Computed values

defect complex of an O vacancy and 2 N substituted for 2 adjoining O in the vicinity of the a-SiO2–a-InGaZnO4 interface (structural model 2), 0.4 angstroms inside the SiO2 (amorphous) from interface 1
functional: r²SCAN
remark: one site in one model; includes a wider rearrangement of the stack; not checked against measurements
reaction energy for passivation with N2 and O2 molecules as sources and sinks of atoms (negative if exothermic), EF at mid-gap of amorphous InGaZnO4: 7.15 eV

an O vacancy with 2 N in place of 2 O beside it near the interface of amorphous HfO2 on amorphous In2O3, 1.3 Å into the amorphous In2O3 from interface 1
functional: r²SCAN
remark: one site in one model; a nearby site is lower; a lower state of another sort isn't counted; a lower structure may be missing; not checked against measurements
reaction energy for passivation with N2 and O2 molecules as sources and sinks of atoms (negative if exothermic), EF at mid-gap of amorphous In2O3: 8.20 eV